Calculations on MoTa7Si4 (Immm, no. 71) (close dopant pair) with MS0 (remark: doubtful: it includes the strain energy of another functional's geometry) yield a pair interaction energy E_int (negative values indicate attraction) of 0.123 eV. With DD-RSH-CAM, we obtain for a neutral Te-site vacancy (site 1 of 7) in ordered ZnSe0.125Te0.875 (P3m1, no. 156) (48 atoms/cell) a theoretical max. energy gap near E_F of 1.906 eV and a theoretical ε(lowest unoccupied) − ε(highest occupied) of 1.906 eV. With SevenNet-l3i5 (machine-learned potential), we obtain for SnLiRbF6 (P312, no. 149) a C44 of 12.86 GPa, a Poisson's ratio (Voigt–Reuss–Hill average) of 0.296, a longitudinal wave speed c_L in a polycrystal of 3.516 km s⁻¹, a polycrystalline transverse sound velocity of 1.892 km s⁻¹ and a Debye characteristic temperature from elastic data of 241.6 K. Calculations on the IrLaMgSi2(100) surface (I-4m2, no. 119) (film thickness 6.2 Å) with vdW-DF2 yield an electron work function of 3.44 eV.